First-principles data

monoclinic Pt3Mg2O8 (space group C2/m), temperature: 300 by Boltzmann equation in r2SCAN -> mean phonon thermal conductivity at room temperature calculated with the r2SCAN functional 28.7 W/m·K, lowest principal lattice thermal conductivity at room temperature from the phonon Boltzmann equation with r2SCAN force constants 11.55 W/m·K, κL,max/κL,min at room temperature (r2SCAN, BTE) 3.53, mean relative phonon linewidth at room temperature (BTE, r2SCAN) 1.04 %, proportion of κL due to wave-like phonon tunnelling at room temperature (Boltzmann equation, r2SCAN) 0.79 %
rhombohedral GaGe2Si4As (space group R3m), temperature: 300 by Boltzmann equation in r2SCAN -> mean phonon thermal conductivity at room temperature calculated with the r2SCAN functional 51.6 W/m·K, lowest principal lattice thermal conductivity at room temperature from the phonon Boltzmann equation with r2SCAN force constants 35.73 W/m·K, κL,max/κL,min at room temperature (r2SCAN, BTE) 1.67, mean relative phonon linewidth at room temperature (BTE, r2SCAN) 0.28 %, proportion of κL due to wave-like phonon tunnelling at room temperature (Boltzmann equation, r2SCAN) 0.44 %